First-principles data

beta-GaS, +3% equibiaxial strain in (0001) by PET-MAD-S 1.6+D3(BJ) (machine-learned potential) -> energy relative to the unstrained structure 16.71 meV/atom, direction-averaged in-plane stress σip (positive for tension) 3.927 GPa